| crystal | space group | system | method | remark | result |
|---|---|---|---|---|---|
| OH-terminated amorphous SiO2 (4.1 OH nm⁻²) | - | tricarbonyl(1,3-cyclohexadiene)ruthenium adsorbed on a full inhibitor layer of trimethoxy(propyl)silane (bound by Si(nPr)(OMe)3 + H* → SiC5H13O2* + CH4O; 2.8 per nm²), A = 1.45 nm² per cell | r2SCAN+rVV10 | not checked against measurements; one patch of a glass that a learned potential made; the slab has a lower form | energy of molecular adsorption, with negative values meaning bound -0.60 eV |
| unsupported 6-cation-layer ZrO2 (001) slab cleaved from the tetragonal P42/nmc phase | - | bare surfaces, 1 × 2 lateral supercell, indices for lattice parameters 3.6, 3.6 and 5.2 Å | r2SCAN+rVV10 | not checked against measurements | layer-averaged bond length for cation layer 1 (layer 1 outermost, both faces averaged) 2.054 Å; layer-averaged bond length for cation layer 2 (layer 1 outermost, both faces averaged) 2.117 Å; layer-averaged bond length for cation layer 3 (layer 1 outermost, both faces averaged) 2.137 Å |
| bare W(110) | - | NH3 adsorbed on a full inhibitor layer of bis(dimethylamino)dimethylsilane (bound by SiMe2(NMe2)2 → SiC4H12N* + C2H6N*; 1.3 per nm²), 1.48 nm² cell | r2SCAN+rVV10 | - | adsorption-induced dipole moment per cell, positive if its positive end points away from the surface 0.14 e Å; work function change upon adsorption -0.17 eV; ΔZPE for adsorption 0.14 eV |
| bare Ru(0001) | - | reaction [C4H9S]* + Ru(PhEt)(Et-chd) → [C4H9S]Ru(PhEt)* + Et-chd (Ru(PhEt)(Et-chd) = (1-ethyl-1,4-cyclohexadiene)(ethylbenzene)ruthenium) at a full inhibitor layer of butanethiol (bound by BuSH → C4H9S* + ½ H2; 5.7 per nm²), less one molecule per cell,, 1.57 nm² cell | rev-vdW-DF2//r2SCAN+rVV10 | not checked against measurements; a structure isn't fully relaxed; from a constrained structure, not a true saddle; its electronic state is in doubt | transition-state energy relative to the separated reactants 4.83 eV; activation barrier from the adsorbed state 5.54 eV |
| bare (100) face of TiN | - | reaction MoOF4 → MoOF3* + F* at a full inhibitor layer of acetylacetone (enol) (bound by Hacac → C5H7O2* + ½ H2; 3.4 per nm²), less one molecule per cell,, 1.78 nm² surface unit cell, gas-phase pressure of 10 Pa | transition-state theory on optB88-vdW//r2SCAN+rVV10 | not checked against measurements; its electronic state is in doubt; with estimated vibrations | lg(r_net / s⁻¹) per site, competing pathways excluded, T = 250 °C 4.2; lg(r_net / s⁻¹) per site, competing pathways excluded, T = 400 °C 4.2; lg(r_net / s⁻¹) per site, competing pathways excluded, T = 550 °C 4.1 |
| Cu | Fm-3m | in hydrostatic tension | r2SCAN meta-GGA | - | Cu–Cu distance for the most elongated neighbor pair under 10% average linear strain 2.779 Å; Cu–Cu distance for the most elongated neighbor pair under 12% average linear strain 2.830 Å; Cu–Cu distance for the most elongated neighbor pair under 14% average linear strain 2.880 Å; Cu–Cu distance for the most elongated neighbor pair under 16% average linear strain 2.931 Å; Cu–Cu distance for the most elongated neighbor pair under 18% average linear strain 2.982 Å |
| bare Mo(110) | - | reaction Mo(C6H6)2 → C12H11Mo* + H* (by C-H scission) at a full inhibitor layer of aniline (bound by aniline → C6H6N* + ½ H2; 2.6 per nm²), 1.54 nm² cell, gas at 10 Pa | transition-state theory on rev-vdW-DF2//r2SCAN+rVV10 | not checked against measurements; a structure isn't fully relaxed; an unconfirmed saddle; assumes that the H is carried off; the inhibitors move aside, over an unknown barrier; with estimated vibrations | lg(r_net / s⁻¹) per site, competing pathways excluded, T = 150 °C -15.7; lg(r_net / s⁻¹) per site, competing pathways excluded, T = 250 °C -12.9; lg(r_net / s⁻¹) per site, competing pathways excluded, T = 350 °C -10.9 |
| the reaction Me-amd* + O* → CH3NC(CH3)NCH2* + OH* on Ni(111) | - | Me-amd: N,N'-dimethylacetamidinate | harmonic transition-state theory on RPBE//rev-vdW-DF2 | - | common logarithm of the rate constant of the forward reaction in s⁻¹ per site, at 200 °C and unit coverages -2.4; common logarithm of the rate constant of the forward reaction in s⁻¹ per site, at 300 °C and unit coverages 0.1; common logarithm of the rate constant of the forward reaction in s⁻¹ per site, at 400 °C and unit coverages 1.9; log10 k_b (s⁻¹ per site, unit coverages) at 300 °C 0.7 |
| adsorbate-free β-Si3N4(0001) | - | W atom (in F4W; bonded to 4 F, and to N of the surface) of reacted WF6 (split into F4W (on N and Si) and 2 × F (on Si)), at a coverage of 0.67/nm² | r2SCAN on r2SCAN+rVV10 geometries | the surface is metastable, as it has a lower form; other products may be lower; less sure, as electrons probably drifted into a level that the hole pulls down | final-state Bader charge of W, including the core-hole charge 2.69 e; adsorbate Bader electron gain in the core-hole state (overstates charge transfer) 0.99 |
| monoclinic HfO2 | P21/c | Sn on Hf's site, net spin 0 μB at charge 0 and 1 μB at charge -1 | DD-r2SCAN | one charge is never the lowest (negative U); such values missed their lab check | Franck–Condon relaxation energy in charge state 0 after a vertical transition from charge state -1 1.46 eV; S (q = 0, from the q = -1 geometry) 27; ħΩ (charge 0, 0/-1 configuration coordinate) 51 meV; ħΩ (charge -1, 0/-1 configuration coordinate) 41 meV |
| H atom transfer from adsorbed Ta(CH3)3Cl2 to the Si-terminated TaSi2(10-12) surface, leaving Ta(CH2)(CH3)2Cl2* | - | - | harmonic transition-state theory on RPBE//rev-vdW-DF2 | the barrier may be too low, as DFT didn't follow the whole path; the reactant is unbound in this method, so this means little | decadic logarithm of the forward rate coefficient in s⁻¹ at 200 °C 8.5; decadic logarithm of the forward rate coefficient in s⁻¹ at 300 °C 9.3; decadic logarithm of the forward rate coefficient in s⁻¹ at 400 °C 9.9 |
| the reaction CCCCC* → CCC* + C2* on Si-terminated tetragonal WSi2(112) | - | - | harmonic transition-state theory on r2SCAN+rVV10//rev-vdW-DF2 | the same calculation in rev-vdW-DF2 missed its lab check on barriers; the surface itself rearranges | decadic logarithm of the forward rate coefficient in s⁻¹ at 200 °C -8.7; decadic logarithm of the forward rate coefficient in s⁻¹ at 300 °C -4.8; decadic logarithm of the forward rate coefficient in s⁻¹ at 400 °C -2.0; log10 k_b (s⁻¹ per site, unit coverages) at 300 °C 0.3 |
| corundum (aluminum oxide) | - | C–H defect pair (C_O–H_i), charge +1, C1 symmetry, local vibrational mode: the highest of 3, mainly a stretch of C-H | HSE06 at r2SCAN's lattice | - | ω_harm 3218 cm⁻¹ |
| amorphous InGaZnO4 of low density (4.75 g/cm³) | - | nearest metal to an H on metal at interstitial H (charge -1) | LAK on r2SCAN geometries | such values missed their lab check; a learned potential made the glass; some sites aren't minima in HSE06; some sites include a lasting rearrangement of the glass; most sites probably have a lower form | mean absolute ⁷¹Ga quadrupolar coupling constant C_Q over 15 sites where that atom is Ga 25.5 MHz; ⁷¹Ga QCC magnitude (C_Q), min. of 15 sites where the metal is Ga 13.9 MHz; greatest absolute value of e²qQ/h (C_Q) for ⁷¹Ga among 15 such sites occupied by gallium 37.1 MHz; 1σ spread of the ⁷¹Ga NQCC (C_Q, absolute value) across 15 Ga-occupied sites 8.0 MHz; size of the quadrupole coupling C_Q of ⁷¹Ga (mean over the 11 sites where it's bonded to 3 O and 1 H) 26.1 MHz; size of the quadrupole coupling C_Q of ⁷¹Ga (mean over the 4 sites where it's bonded to 4 O and 1 H) 24.1 MHz |
| reaction Mo(N(CH3)2)4(NH)* → Mo(N(CH3)2)4* + NH* on Mo/N-terminated β-Mo2N(001) | - | - | harmonic transition-state theory on r2SCAN+rVV10//rev-vdW-DF2 | the same calculation in rev-vdW-DF2 missed its lab check on barriers; may include the slab's own magnetism | log10 k_b (s⁻¹ per site, unit coverages) at 300 °C 2.8 |
| Si(100)-(2×1), with one H on each dimer atom, carrying the product of Mo(CO)6 → Mo(CO)5* + CO | - | H2 adsorbed, A = 1.18 nm² per cell | rev-vdW-DF2//r2SCAN+rVV10 | not checked against measurements | energy of molecular adsorption, with negative values meaning bound -0.07 eV |
| gaseous SF⁺ | - | cation of: sulfur monofluoride | ωB97M-V//ωB97X-D3(BJ) | - | spin multiplicity of the ground state 3 |
| rutile TiO2 with 2 In for Ti and 2 interstitial Li in 8 formula units | - | lowest arrangement found, stress-free, space group C2 | r2SCAN+rVV10 | not checked against measurements | average bond length at the Ti sites 1.936 Å; shortest Ti–ligand distance 1.773 Å; effective coordination number (ECoN) of Ti 5.4; maximum titanium offset with respect to its site in the ideal structure 0.40 Å; average bond length at the In sites 2.159 Å; shortest In–ligand distance 2.114 Å |
| C15 LaRh2 | Fd-3m | r2SCAN structure | r2SCAN meta-GGA | - | ⟨v_F⟩ 4.87 ×10⁵ m/s |
| organosilicate glass (SiCOH) with one methyl group to three Si (modelled as Si30C10O55H30) | - | one triplet O2 molecule, at one cell's bottleneck, centred 1.83 Å from the nearest atom of the undisturbed glass, closest contact O to H 2.46 Å | r2SCAN on r2SCAN+rVV10 geometries | not checked against measurements; the glass is a bond-switching model; the search can miss sites where the gas takes an electron or reacts | permeation barrier (highest point on the lowest-barrier path through the glass, relative to the free gas) 0.11 eV; bottleneck energy of the easiest diffusion path through the glass, relative to the most stable site 0.18 eV |
| amorphous InGaZnO_x (In/Ga/Zn molar ratio 1/4/1) | - | Zn atom (bonded to 5 O; 2.92 Å from the defect) at an O vacancy holding one H (charge +1; as H on metal; the missing O was bonded to 3 Ga; nearest metals Ga at 1.8 Å, Ga at 2.0 Å, Ga at 2.2 Å, Ga at 3.1 Å and Zn at 3.1 Å) | r2SCAN meta-GGA | such values missed their lab check; a learned potential made the glass | C_Q(⁶⁷Zn) -15.4 MHz; η (EFG) 0.86 |
| gaseous Se(NH2)(OiPr) | - | name: amido(isopropoxo)selenium | binary-encounter-Bethe (BEB) theory on Hartree-Fock orbitals with an ωB97M-V threshold | not checked against measurements | total electron impact ionisation cross-section at 70 eV 15.5 Å²; total electron impact ionisation cross-section at 100 eV 15.2 Å²; total electron impact ionisation cross-section at 200 eV 12.1 Å²; total electron impact ionisation cross-section at 500 eV 7.15 Å²; total electron impact ionisation cross-section at 1000 eV 4.34 Å² |
| Ca and Zr co-doped wurtzite GaN (4.17% and 4.17% of cation sites, respectively) | - | stress-free, Ga44Ca2Zr2N48 SQS supercell, one configuration, monodomain | HSE06 hybrid DFT | not checked against measurements | piezoelectric constant e33 0.99 C m⁻²; piezoelectric constant e31 -0.44 C m⁻²; piezoelectric constant e15 -0.29 C m⁻²; clamped-film piezoelectric coefficient e31,f -0.74 C m⁻² |
| gaseous dmp | - | name: 3-dimethylaminopropyl radical | B2GP-PLYP-D3(BJ)//ωB97X-D3(BJ) | not checked against measurements | vertical IP 8.06 eV; adiabatic ionization potential with rearrangement of the cation 4.91 eV; vertical detachment energy of the anion 0.39 eV |